First-principles data

| Formula | Space group | Case | Method | Remark | Substitution energy [eV] |
|---|---|---|---|---|---|
| CdZn3Se2Te2 | P3m1, No. 156 | Al_Cd defect, 1-in-4 replacement | PBEsol | - | 0.30 |
| Sc4GeAsTe2 | P2/m, No. 10 | Sb_As defect, 1-in-4 replacement | HSE06 | - | 1.14 |
| HInO2 | P213 | Tl substituting for In, 1 in 8 | r2SCAN+rVV10 | - | 2.73 |
| 1T-tantalum disulfide | P-3m1, No. 164 | Ru_Ta defect, 1-in-9 replacement | HSE06 | doubtful: it includes the strain energy of another functional's geometry | 1.03 |
| Ti5Te4 | I4/m, No. 87 | Cr_Ti defect (12-fold site), 1-in-15 replacement | r2SCAN+rVV10 | - | 1.36 |
| Ca2BiAsO6 | Cmc21, No. 36 | Zr_Bi defect, 1-in-4 replacement | HSE06 | - | -4.47 |
| Nb2MoCo | Fm-3m | Cr substituting for Nb, 1 in 16 | PBEsol | - | 0.87 |
| A15 triniobium aluminide | Pm-3n, No. 223 | W_Al defect, 1-in-8 replacement | r²SCAN | - | 0.27 |
| Mn2VPO7 | Cm, No. 8 | Zn_Mn defect, 1-in-8 replacement | PBEsol | doubtful: the cell isn't fully relaxed | 0.03 |
| YWN3 | Pm, No. 6 | P_N defect (site 2 of 3), 1-in-21 replacement | r²SCAN | - | 2.00 |
| triclinic CaGe2O5 | - | Cr_Ca defect, 1-in-4 replacement | HSE06 | doubtful: it includes the strain energy of another functional's geometry | 3.52 |
| ZrCu2Ga | Fm-3m, No. 225 | Hg_Ga defect, 1-in-8 replacement | rev-vdW-DF2 | doubtful: it includes the strain energy of another functional's geometry | 0.49 |
| Nb2MoCN2 | P3m1 | Sb substituting for Nb (next to 3 C and 3 N), 1 in 8 | r2SCAN+rVV10+SOC | - | 5.31 |
| Ti5NbC3N3 | P3m1, No. 156 | P_N defect (site 3 of 3), 1-in-12 replacement | HSE06 | doubtful: it includes the strain energy of another functional's geometry | 3.44 |
| cubic diamond (carbon) | - | P_C defect, 1-in-32 replacement | PBEsol+D3(BJ) | - | 5.91 |
| Cs3RbK2Bi2 | P3m1, No. 156 | Na_Rb defect, 1-in-4 replacement | r2SCAN+SOC | doubtful: it includes the strain energy of another functional's geometry | 0.35 |
| Mo4Cr3 | I4/mmm | Fe substituting for Cr (8-fold site), 1 in 15 | PET-OMat-S (machine-learned potential) | - | 0.45 |
| Zr2NbRh | P4/mmm, No. 123 | Ir_Rh defect, 1-in-8 replacement | PET-OMat-S (machine-learned potential) | - | -0.19 |
| delta-Pd2Al3 | - | Ni_Al defect (11-fold site), 1-in-27 replacement | r2SCAN-L | doubtful: it includes the strain energy of another functional's geometry | 1.51 |
| InGaZnO4 | R3m | B substituting for Ga, 1 in 4 | optB88-vdW | doubtful: it includes the strain energy of another functional's geometry | 0.89 |
| chalcopyrite copper aluminum disulfide | - | O_S defect, 1-in-16 replacement | PBEsol | - | -1.84 |
| KN2O2SF5 | P21/m, No. 11 | Se_S defect, 1-in-4 replacement | HSE06+D3(BJ) | - | 1.01 |
| Hf3Zr2TiN6 | P-3m1, No. 164 | O_N defect (site 2 of 3), 1-in-24 replacement | HSE06 | doubtful: it includes the strain energy of another functional's geometry | -1.13 |
| WMoSTe3 | P3m1, No. 156 | Sb_S defect (next to 3 Mo), 1-in-6 replacement | r²SCAN | doubtful: it includes the strain energy of another functional's geometry | 1.71 |
| Cd2Zn3S2Te3 | Cm, No. 8 | Ga_Cd defect (next to 4 Te), 1-in-6 replacement | LDA | doubtful: it includes the strain energy of another functional's geometry | 0.52 |
| LaRhSn2 | C2/m, No. 12 | Ba_La defect (14-fold site), 1-in-8 replacement | PBEsol | - | 0.63 |
| Au8Al3 | R-3c, No. 167 | Si_Al defect (site 3 of 3), 1-in-12 replacement | SevenNet-l3i5 (machine-learned potential) | - | 1.23 |
| TiNbWAl9 | Cm, No. 8 | Ta_Nb defect, 1-in-5 replacement | r2SCAN+SOC | doubtful: it includes the strain energy of another functional's geometry | 0.46 |
| Al7P5As2 | R3m, No. 160 | Ge_As defect (site 1 of 2), 1-in-8 replacement | r2SCAN+D3(BJ) | - | 2.11 |
| InGaS3 | P61, No. 169 | P_S defect (site 2 of 3), 1-in-18 replacement | r2SCAN+D4 | doubtful: it includes the strain energy of another functional's geometry | 2.31 |
| ScOF (scandium oxyfluoride) | Pnma, No. 62 | N_O defect, 1-in-16 replacement | PBEsol | - | 5.96 |
| BaMgZn2Al2 | P-3m1 | In substituting for Zn, 1 in 8 | PET-OMat-S (machine-learned potential) | - | 0.09 |